amorphous oxide with a metal composition of In:Ga:Zn = 1:4:1, O atom (neighbours Ga at 1.84 Å (which has 4 O), Ga at 1.89 Å (5 O), Ga at 2.22 Å (5 O); 3.43 Å from the defect) at an O vacancy (charge 0; the missing O was bonded to 3 Ga; nearest metals Ga at 1.5 Å, Ga at 1.6 Å, Ga at 2.6 Å, Ga at 3.5 Å and Zn at 3.5 Å), 1 eV broadening, energies calibrated against the measured ZnO peak; LAK with a full core hole on r²SCAN geometries (remark: not checked against measurements; a learned potential made the glass); peak cross-section of the O K-edge absorption (1st of 4 peaks): 0.92 Mb; peak cross-section of the O K-edge absorption (2nd of 4 peaks): 0.83 Mb; peak cross-section of the O K-edge absorption (3rd of 4 peaks): 0.81 Mb; peak cross-section of the O K-edge absorption (4th of 4 peaks): 0.39 Mb
Si3H8* → SiH3SiHSiH3* + H* step on CsCl-type RuSi(110) with Ru/Si termination and a PF3 precoverage of 3.1 nm⁻², supercell area of 0.97 nm²; RPBE//rev-vdW-DF2; energy of the transition state relative to the gas-phase reactant: 0.18 eV; energy of the transition state less that on the clean surface, both relative to the gas: 1.83 eV
CH3C(C)NC adsorbed on Al/Co-terminated CoAl(110) precovered with 3.3 AlCl per nm², 0.91 nm² cell; rev-vdW-DF2; net Bader charge on the adsorbate: -1.61 e; work function change on adsorption: -0.33 eV; highest harmonic wavenumber of the adsorbate: 3034 cm-1
B impurity at the (111) Σ7 twist grain boundary in fcc Cu, solute in interstitial positions, 0.86 per nm² of boundary area; r²SCAN + Landauer transport (remark: this method missed its lab check on pure metals' clean boundaries; the solute changed the boundary's structure; may not be converged); specific resistance added to the clean boundary's: 0.032 fΩ m²; specific resistance: 0.136 fΩ m²; mean electron reflection probability: 13.2 %; Landauer conductance per area: 0.9691 ×10¹⁵ S/m²
cubic Mg3CdTe4 (P-43m), boron at an interstitial site, atomically ordered alloy; r²SCAN+rVV10 (remark: the spin is unsure; a lower state may be missing); unpaired electrons (charge +3): 0.0; unpaired electrons (charge +1): 0.0; unpaired electrons (charge 0): 1; unpaired electrons (charge -1): 0.0; local moment on the B atom (charge 0, in its PAW sphere): 0.26 μB
hydroxylated α-Al2O3(1-102) with terminal and bridging OH densities of 4.1 and 4.1 nm⁻², band of the bend of OH bonded to three Al (the higher in wavenumber of 2 such; 4 modes per cell) at the reacting site before the step O-H* + HfCl4 → O-HfCl3* + HCl, 1.2 nm² surface cell; PBEsol (remark: not checked against measurements); infrared intensity (per cell, field normal to the surface): 14 km/mol
the reaction Sc(acac)3* → Sc(CH3C(O)CHC(CH2)O)(acac)2* + H* on Al/Sc-terminated Al3Sc(111) precovered with 15.3 Al per nm², 2.03 nm² cell, acac: acetylacetonate; harmonic transition-state theory on rev-vdW-DF2 (remark: this method missed its lab check on clean surfaces' barriers; the surface itself rearranges; an adsorbed state may be short-lived; the layer rearranges into a higher form than its reference, and a lower one may exist; may be too fast, as any rise to the separated fragments isn't counted); log10 of the forward rate constant in s⁻¹ (200 °C): 3.8; log10 of the forward rate constant in s⁻¹ (300 °C): 5.4; log10 of the forward rate constant in s⁻¹ (400 °C): 6.6
H/Ge(100)-(2×1) with H-Ge-Ge-H dimers, etch step (*Ge)2(*GeH)Ge(NH2) + H2O(g) → (*Ge)2Ge(NH2)(OH) + *GeH2 (H2O breaking the Ge-Ge dimer bond), cell area 1.28 nm²; HSE06-D3(BJ)//r²SCAN+rVV10 (remark: its k-points omit Γ, so the gap may be too wide); computed gap of the thin slab with its surface states (before the step): 1.75 eV; highest occupied level of the slab (before the step, relative to vacuum): -4.94 eV; lowest unoccupied level of the slab (before the step, relative to vacuum): -3.19 eV; computed gap of the thin slab with its surface states (at the transition state): 1.67 eV; computed gap of the thin slab with its surface states (with the products adsorbed): 1.85 eV
In–O bond cleavage in InCl2(H2O)-OIn(OH)2(H2O) (a cluster model of In2O3) by OH⁻ in aqueous solution, hydrolysis reaction, 3 additional explicit waters, etchant concentration 1 mol/L; ωB97M-V/SMD//B3LYP-D4 (remark: this method missed its lab check; includes the metal's uptake of water; the metal may hold too few waters; forms with a further bridge, which can be much lower, were left out); electronic energy of the reactant complex relative to the separated reactants: -173.3 kJ/mol; electronic energy of the transition state relative to the separated reactants (In-O breaks): -138.4 kJ/mol; electronic energy of the product complex relative to the separated reactants: -131.1 kJ/mol
amorphous In-Zn-O with In:Zn = 1:5, O atom (bonded to 1 In and 3 Zn; 3.88 Å from the defect) (the higher in shift of 2 such) at interstitial H (charge +1; as a hydroxyl; nearest metals Zn at 2.3 Å, Zn at 2.4 Å, Zn at 2.8 Å, Zn at 2.8 Å and Zn at 2.8 Å); r2SCAN (remark: not checked against measurements; a learned potential made the glass; without the cell's charged background, about 0.2 eV higher per unit of positive charge; with the core hole its sign may differ); initial-state O 1s binding-energy shift (relative to its element's mean in the defect-free film): 0.27 eV; initial-state O 1s binding-energy shift (relative to the same atom without the defect): -0.16 eV
4H-silicon carbide, lanthanum substituting for carbon, 4H phase, 1×10²⁰ cm⁻³ of off-center La_C(h) in the +3 charge state, 300 K, BTE-RTA without electron-phonon scattering; r²SCAN + T-matrix and Boltzmann transport (remark: this method missed its lab check on dopants that give free carriers; the defect's scattering is probably a little low); phonon frequency (below which 50% of the heat is carried): 2.1 THz; phonon mean free path (below which 50% of the heat is carried): 820 nm
cubic MgZn3Se4 (P-43m), arsenic substituting for magnesium, atomically ordered alloy; r2SCAN; unpaired electrons (charge +2): 1; unpaired electrons (charge +1): 0.0; unpaired electrons (charge 0): 1; unpaired electrons (charge -1): 0.0; local moment on the As atom (charge +2, in its PAW sphere): 0.07 μB; local moment on the As atom (charge 0, in its PAW sphere): 0.35 μB